Task: estimate the RPBE on r2SCAN geometries result for Zn on Si's site in Ni2Si (space group Pnma) (rich limits set by the pure elements or spontaneous vacancies, ignoring other compounds) (remark: not checked against measurements).
Answer: solution energy (Ni-rich, Zn from bulk Zn) -0.76 eV and solution energy (Si-rich, Zn from bulk Zn) 0.78 eV

Q: What does r2SCAN with HSE06 band edges give for interstitial Ag (Ag_i) in C-type scandium(III) oxide (in the growth that favours it most, with chemical potentials relative to the elements of 0 eV for Ag) (remark: a lower state may be missing; not checked against measurements)?
A: The formation energy with Fermi level at valence band top (charge +2) is 0.45 eV, the formation energy with Fermi level at valence band top (charge +1) is 1.62 eV, the formation energy with Fermi level at valence band top (charge 0) is 6.37 eV and the formation energy with Fermi level in mid gap is 4.47 eV.

Q: What does rev-vdW-DF2 give for the band of the bend of OH bonded to Si (mixed with the Si-O stretch of OH bonded to Si; the higher in wavenumber of 2 such; one mode per cell) at the reacting site before the step O-HfCl3* + N2H4 → O-HfCl2(NHNH2)* + HCl (earlier: HfCl4 binds at O-H and loses Cl as HCl) on (101) surface of α-cristobalite SiO2 with 4.9 Q³ silanols/nm² (1.6 nm² cell) (remark: not checked against measurements)?
A: The infrared intensity (per cell, field normal to the surface) is 48 km/mol.

Task: estimate the HISS result for Ti on B's site in cubic BAs (space group F-43m) (net spin 0 μB at charge +1 and 1 μB at charge 0, in a metastable form at charge +1) (remark: this method missed its lab check).
Answer: transition level above valence band (+1/0) 0.25 eV and transition level below conduction band (+1/0) 1.90 eV

Task: estimate the HSE06 result for a Si vacancy near the interface of SiO2 on 4H-SiC(11-20) (5.3 Å into the 4H-SiC from interface 1, at a site bonded to 4 C) (remark: one site in one model; one charge is only metastable; this method missed its lab check).
Answer: vertical level above valence band of 4H-SiC (charge -3 to -4) 3.70 eV, relaxation energy after the vertical transition (charge -3 to -4) 0.41 eV, vertical level above valence band of 4H-SiC (charge -4 to -3) 2.91 eV, relaxation energy after the vertical transition (charge -4 to -3) 0.39 eV and mass-weighted displacement ΔQ between the charge states (-3/-4) 0.8 amu^½ Å

Q: What does r2SCAN give for Ta-site Be in amorphous Ir45Ta55 (mean over sites) (remark: not checked against measurements; a learned potential made the glass; only 2 sites gave a value; sites were chosen for an easy hop of the host's atom)?
A: The binding energy to a neighbouring Ta vacancy (positive if they attract) is -0.90 eV and the barrier to hop into a neighbouring Ta vacancy is 0.43 eV.

Q: What does LAK with a full core hole on r2SCAN geometries give for an O atom (neighbours Ga at 1.84 Å (which has 4 O), Zn at 1.94 Å (4 O), In at 2.12 Å (5 O)) in low-density non-crystalline InGaZnO4 (mass density 4.75 g/cm³) (defect-free, quenched sample 8, 1 eV broadening, energy scale calibrated to ZnO's measured peak) (remark: such values missed their lab check; a learned potential made the glass)?
A: The onset of the O K-edge absorption (where the cross-section reaches 0.25 Mb) is 531.79 eV, the centroid of the O K-edge absorption (over 528 to 548 eV) is 538.53 eV, the peak energy of the O K-edge absorption (1st of 3 peaks) is 533.2 eV, the peak energy of the O K-edge absorption (2nd of 3 peaks) is 537.6 eV and the peak energy of the O K-edge absorption (3rd of 3 peaks) is 545.8 eV.

Q: What does PBE0-D3(BJ)//ωB97X-D3(BJ) give for the gas-phase dissociative electron attachment e⁻ + BMe2(CH2Ph) → BMe2 + CH2Ph⁻ (remark: not checked against measurements)?
A: The thermochemical threshold energy at 0 K is 2.93 eV.